Simulation summary

Task: estimate the r2SCAN meta-GGA result for Pd2PtCo3(100) (#12) (16.4 Å slab).
Answer: WF 4.59 eV

Task: estimate the rev-vdW-DF2 result for Ni2Nb3(110) (#139) (9.0 Å slab).
Answer: WF 4.58 eV

Task: estimate the MS-PBEl result for HgPd(110) (#198) (11.0 Å slab).
Answer: WF 4.46 eV

Q: What does HSE06 hybrid DFT give for In2PdSc(001) (#63) (3.6 Å slab)?
A: The WF is 3.74 eV.

Task: estimate the BEEF-vdW result for a (101) surface slab of Co2BaN2 (approximately 8 Å thick, indexed in the ordered unit cell, with Cu on the outermost Co sites).
Answer: WF 3.27 eV

Q: What does vdW-DF2 give for Ni3Co4(100) (#71) (4.9 Å slab)?
A: The WF is 4.89 eV.

Q: What does r2SCAN meta-GGA give for Al3IrFe2(110) (#123) (6.2 Å slab) (remark: doubtful)?
A: The WF is 4.71 eV.

Task: estimate the HSE06 hybrid DFT result for PbCuY(10-10) (#186) (3.9 Å slab).
Answer: WF 3.92 eV

Q: What does BLYP give for GaAgSr2(010) (#38) (9.1 Å slab)?
A: The WF is 1.49 eV.

Q: What does r2SCAN+SOC give for Al3Co(0001) (#194) (3.7 Å slab)?
A: The WF is 3.96 eV.

Task: estimate the HSE06 hybrid DFT result for a (001) surface slab of ZrSc2N3 (approximately 10 Å thick, {110} in cubic notation, with aluminum replacing the outermost scandium).
Answer: WF 4.40 eV

Q: What does HSE06 hybrid DFT give for Ni2MnSc3(110) (#123) (4.4 Å slab)?
A: The WF is 3.34 eV.

Q: What does DFT (PBEsol) give for RhW(100) (#51) (8.8 Å slab) (remark: doubtful)?
A: The WF is 4.98 eV.

Task: estimate the r2SCAN+SOC result for the (100) surface of Mg2Pd (I4/mcm) (12.6 Å film).
Answer: WF 3.40 eV

Task: estimate the DFT-LDA result for CuW4Ta5(110) (#123) (4.5 Å slab).
Answer: WF 4.50 eV

Task: estimate the r2SCAN+SOC result for Ru6WTi5(001) (#71) (19.4 Å slab).
Answer: WF 4.55 eV

Q: What does r2SCAN+rVV10 give for Co3WTi4(110) (#123) (6.4 Å slab)?
A: The WF is 4.48 eV.

Task: estimate the DFT (PBEsol) result for Cu2Pt3Mo(101) (#123) (10.7 Å slab).
Answer: WF 5.15 eV

Task: estimate the r2SCAN+SOC result for In4ZnPd(101) (#123) (14.8 Å slab).
Answer: WF 4.12 eV

Q: What does HSE06 hybrid DFT give for SnIn5(10-10) (#155) (8.2 Å slab)?
A: The WF is 3.94 eV.

Task: estimate the WC result for CuAuNi2(110) (#99) (3.8 Å slab).
Answer: WF 4.90 eV

Q: What does DFT (PBEsol) give for the (111) surface of CoCu2 (Fm-3m) (12.5 Å film)?
A: The WF is 4.93 eV.

Task: estimate the HSE06 hybrid DFT result for Mo3NbTa2(110) (#123) (9.0 Å slab).
Answer: WF 4.64 eV

Task: estimate the r2SCAN+D3(BJ) result for an atomically thin sheet of HfScTe4 (#10) (2-layer).
Answer: WF 5.63 eV

Task: estimate the DFT (PBEsol) result for Bi2Rh2Y(010) (#59) (7.1 Å slab).
Answer: WF 3.88 eV

Task: estimate the DFT (PBEsol) result for Pt2MgCa2(100) (#71) (6.4 Å slab).
Answer: WF 3.62 eV

Task: estimate the r2SCAN meta-GGA result for a (010) surface slab of In5Rh2Ba (approximately 8 Å thick, indexed in the ordered unit cell, with Mg on the outermost In sites).
Answer: WF 3.30 eV

Task: estimate the DFT (PBEsol) result for Ga2ZnTi5(100) (#139) (7.9 Å slab).
Answer: WF 4.01 eV

Q: What does HSE06 hybrid DFT give for a (110) surface slab of ZnTi2Zr3 (approximately 9 Å thick, with Hf on the outermost Ti sites) (remark: doubtful)?
A: The WF is 3.98 eV.

Q: What does HSE06 hybrid DFT give for a (100) surface slab of SnMgP (film thickness ~9 Å, plane indexed on the ordered lattice) (remark: doubtful: this k-mesh is coarse for a metal)?
A: The WF is 3.44 eV.

Q: What does HSE06 hybrid DFT give for the (100) surface of Hf2Au2In (P42/mnm) (11.2 Å film)?
A: The WF is 4.28 eV.

Task: estimate the DFT-LDA result for the (100) surface of NbRhPtCu (I-4m2) (7.8 Å film).
Answer: WF 4.99 eV